rev-vdW-DF2 with HSE06 band edges gives F on Se's site in 2H-WSe2 (P63/mmc) (with the pure elements as reservoirs) (remark: not checked against measurements) an E_form (EF at midgap) of -0.44 eV and a favoured charge state with the Fermi energy at the middle of the band gap of 1 e. HSE predicts that an As atom occupying a Si lattice site (AsSi) in 3C-SiC (F4̄3m) (Δμi = 0 for all elements, relative to the elemental phases) (remark: not checked against measurements) has an E_form (EF at midgap) of 1.74 eV, a favoured charge state with the Fermi energy at the middle of the band gap of 1 e and a formation energy in the +1 charge state with the Fermi level at the valence band maximum of 0.62 eV. r2SCAN with HSE06 band edges predicts that a H atom occupying a S lattice site (HS) in zinc-blende CdS (Δμi = 0 for all elements, relative to the elemental phases) (remark: not checked against measurements) has an E_form (EF at midgap) of 2.33 eV and a favoured charge state with the Fermi energy at the middle of the band gap of 1 e. HSE predicts that a Ga atom occupying a Ge lattice site (GaGe) in α-GeTe (R3m) (Δμi = 0 for all elements, relative to the elemental phases) (remark: not checked against measurements) has an E_form (EF at midgap) of -0.46 eV, a favoured charge state with the Fermi energy at the middle of the band gap of -1 e and a formation energy in the -1 charge state with the Fermi level at the valence band maximum of -0.10 eV.